Calculated properties

intermetallic TiAuZnGa (Pmmm), neutral antisite gallium on the gold sublattice, supercell size: 32 atoms
functional: r²SCAN+SOC
density of states within about 0.4 eV of the Fermi energy: 0.517 states/eV per atom

intermetallic NbWMo₆ (P4/mmm), neutral vacant niobium site, supercell size: 32 atoms
functional: HSE06
density of states within about 0.4 eV of the Fermi energy: 0.476 states/eV per atom

intermetallic NiCuZnAl (P4mm)
functional: mBEEF
density of states within about 0.4 eV of the Fermi energy: 0.336 states/eV per atom

intermetallic Cu₄Zn₈Sn (C2/m), neutral antisite copper on the zinc sublattice (10-fold site), supercell size: 26 atoms
functional: HSE06
density of states within about 0.4 eV of the Fermi energy: 0.250 states/eV per atom

intermetallic CrCo₄Ga₃ (P4/mmm)
functional: r2SCAN
density of states within about 0.4 eV of the Fermi energy: 0.476 states/eV per atom
spin polarization P close to the Fermi level: 44.54 %
maximum atom-resolved spin moment: 1.800 μ_B

yttrium tantalum germanide (YTaGe) (P4/nmm), gallium atom occupying a germanium lattice site, 1 out of 8
functional: HSE06
density of states within about 0.4 eV of the Fermi energy: 0.606 states/eV per atom

Sn4Ge3Si5 (Pmm2), neutral Ge-on-Sn antisite (site 2 of 4), 24-atom cell
functional: r2SCAN
density of states within about 0.4 eV of the Fermi energy: 0.064 states/eV per atom

titanium (P6/mmm), substitutional lanthanum dopant (14-fold site), doped with 2.78% lanthanum
functional: HSE06
density of states within about 0.4 eV of the Fermi energy: 0.691 states/eV per atom

intermetallic Y₂NbIr₃ (P6₃/mmc), scandium atom occupying a niobium lattice site, 1 out of 6
functional: HSEsol
density of states within about 0.4 eV of the Fermi energy: 0.482 states/eV per atom

intermetallic SrYIr₄ (F4̄3m), neutral antisite yttrium on the iridium sublattice, supercell size: 24 atoms
functional: HSE06
density of states within about 0.4 eV of the Fermi energy: 0.508 states/eV per atom

intermetallic ScPtNiSn (F4̄3m), zirconium atom occupying a scandium lattice site, 1 out of 8
functional: r2SCAN
density of states within about 0.4 eV of the Fermi energy: 0.551 states/eV per atom

Mg2ZrPt3 (P4/mmm)
functional: HSE06
density of states within about 0.4 eV of the Fermi energy: 0.392 states/eV per atom